Calculated properties

formula & case & theory & remark & decadic logarithm of the rate of passage over the barrier (s⁻¹ per empty site) starting from gas at 1 Torr and 100 °C & decadic logarithm of the rate of passage over the barrier (s⁻¹ per empty site) starting from gas at 1 Torr and 200 °C & decadic logarithm of the rate of passage over the barrier (s⁻¹ per empty site) starting from gas at 1 Torr and 300 °C & decadic logarithm of the rate of passage over the barrier (s⁻¹ per empty site) starting from gas at 1 Torr and 400 °C & log10 k for the surface reaction of the adsorbed reactant (k in s⁻¹, 100 °C) & log10 k for the surface reaction of the adsorbed reactant (k in s⁻¹, 200 °C) \\
\hline
(101) face of α-cristobalite (SiO$_2$) bearing 4.9 single silanols (≡Si–OH) per square nanometre & reaction O-Si(NMe2)3* + NH3 → O-Si(NH2)(NMe2)2* + HNMe2 (co-reactant's ligand exchange; following O-H* + Si(NMe2)4 → O-Si(NMe2)3* + HNMe2; the grafted Si is bonded to one O of the surface), calculated in a cell of 1.63 square nanometers & transition-state theory on HSE06-D3(BJ)//r2SCAN+rVV10 with a CCSD(T) cluster correction & r2SCAN+rVV10 missed its lab check on barriers; a higher saddle may lie on the way & -13.6 & -10.6 & -8.7 & -7.3 & -10.8 & -6.4 \\